rhombohedral Ti2RhN in R-3m by GGA-PBEsol (remark: without LO-TO splitting) -> maximum zone-center phonon frequency (no LO-TO splitting) 607 1/cm
monoclinic CdPb2I6 in C2/m by r2SCAN+rVV10 -> electron effective mass m* 0.41 mₑ
tetragonal BaMg2In2 in I4/mmm, using the BaMg2Au2 cell parameters by PET-MAD-S 1.6 (machine-learned potential) -> wavenumber of the lowest-lying optical phonon at the Brillouin zone centre (negative if imaginary) 87.03 1/cm
NiCu2Sn in Amm2 by GGA-PBEsol -> bulk modulus B0 150 GPa
orthorhombic Ti2Pb in Cmcm by GGA-PBEsol -> wavenumber of the lowest-lying optical phonon at the Brillouin zone centre (negative if imaginary) 64.88 1/cm
orthorhombic Ga2Al2N3As in Cmm2, using the Ga2Al2N3P cell parameters by HSE -> wavenumber of the lowest-lying optical phonon at the Brillouin zone centre (negative if imaginary) 142.0 1/cm
monoclinic Ba2MgIn3 in Cm by HSE -> volume per atom 33.1 Å³/atom
monoclinic Sr6Bi3I2Br in C2/m by WC -> E_form -1.49 eV atom⁻¹